Simulation summary

trigonal GaN₆Sc₂Y₃ [P3m1]
functional: PW91
hole mass (harmonic mean over directions): 0.558 m_e

diamond (C), -1.5% (001) biaxial strain
functional: PBEsol+D3
electron effective mass: 0.39 electron masses
observed: unstrained C (diamond, Fd-3m): electron mass 0.386 m_e (single crystal, conductivity, time-resolved cyclotron resonance)

Ga₃SSeTe, 2D form, biaxial strain ε_∥ = +1.5%
functional: PBE0@PBE
ionization energy: 6.40 eV

monoclinic B₃Ni₄, -2% (100) biaxial strain
functional: CHGNet 0.3.0 (machine-learned potential)
energy relative to the unstrained cell: 2.823 meV/atom
mean in-plane stress, positive in tension: -3.134 GPa